DFT results

- CaMnTeO6 [P312], at 600 K: r2SCAN+U median phonon group velocity (heat-carrying modes, κ_max direction) 2.8 km/s, median τ of heat-carrying phonons along the κ_max direction 5.1 ps
- trigonal AgAsTeO6 [No. 163], evaluated at temperature T = 300 K: r2SCAN meta-GGA median phonon group velocity (heat-carrying modes, κ_max direction) 2.1 km/s, median τ of heat-carrying phonons along the κ_max direction 3.0 ps
- trigonal Hf2SeS3 [No. 164], evaluated at temperature T = 600 K: r2SCAN+rVV10 median v_g (heat carriers, lowest-κ direction) 1.4 km/s, median lifetime of the phonons responsible for heat conduction along the hardest heat-flow direction 40 ps
- tetragonal SmBi2O4I [No. 123], evaluated at temperature T = 300 K: r2SCAN meta-GGA median v_g (heat carriers, lowest-κ direction) 1.5 km/s, median lifetime of the phonons responsible for heat conduction along the hardest heat-flow direction 33 ps
- La2OSeF2 [P63/m], at 600 K: r2SCAN meta-GGA median phonon group velocity (heat-carrying modes, κ_max direction) 1.7 km/s, median τ of heat-carrying phonons along the κ_max direction 4.1 ps
- monoclinic vanadyl selenite [No. 14], evaluated at temperature T = 300 K: r2SCAN+U median phonon group velocity (heat-carrying modes, κ_max direction) 3.0 km/s, median τ of heat-carrying phonons along the κ_max direction 7.6 ps
- diindium pentatelluride(I), evaluated at temperature T = 300 K: r2SCAN+rVV10 median v_g (heat carriers, lowest-κ direction) 0.80 km/s, median lifetime of the phonons responsible for heat conduction along the hardest heat-flow direction 36 ps
- orthorhombic PrV2O6(IO3) [No. 57], evaluated at temperature T = 600 K: r2SCAN meta-GGA median phonon group velocity (heat-carrying modes, κ_max direction) 1.9 km/s, median τ of heat-carrying phonons along the κ_max direction 0.57 ps
- anti-CdCl2-type yttrium hypocarbide, evaluated at temperature T = 300 K: r2SCAN+rVV10 median v_g (heat carriers, lowest-κ direction) 3.2 km/s, median lifetime of the phonons responsible for heat conduction along the hardest heat-flow direction 67 ps
- trigonal SrPtTeO6 [No. 149], evaluated at temperature T = 600 K: r2SCAN meta-GGA median v_g (heat carriers, lowest-κ direction) 1.5 km/s, median lifetime of the phonons responsible for heat conduction along the hardest heat-flow direction 8.6 ps
- hexagonal LaHICl [No. 186], evaluated at temperature T = 300 K: r2SCAN+rVV10 median v_g (heat carriers, lowest-κ direction) 1.3 km/s, median lifetime of the phonons responsible for heat conduction along the hardest heat-flow direction 61 ps
- orthorhombic cesium indium sulfide (CsIn7S9) [No. 59], evaluated at temperature T = 600 K: r2SCAN+rVV10 median phonon group velocity (heat-carrying modes, κ_max direction) 1.2 km/s, median τ of heat-carrying phonons along the κ_max direction 2.7 ps